Computed values

Calculations on a surface Si atom (bonded to 3 Si, and to Cl of the adsorbate; 0.4 Å below the adsorbate-free surface's top heavy atom; one of 4 alike) beside reacted GeCl4 (split into Cl2Ge (on Si) and 2 × Cl (on Si)) on bare Si(100), with buckled dimers (p(2×2)) (coverage 0.85 per nm²) with PBEsol ΔSCF on r2SCAN+rVV10 geometries (remark: its lab check passed, but had no case like this; other products may be lower) yield a Si 2p3/2 binding energy (referenced to the vacuum level of the adsorbate-free surface, calibrated to one measured line) of 105.04 eV and a Si 2p3/2 CLS relative to the substrate component of 0.70 eV.